* InLiSe (P4/mmm): MACE-MPA-0 (machine-learned potential) elastic modulus C44 0.74 GPa, Hill-averaged Poisson ratio 0.361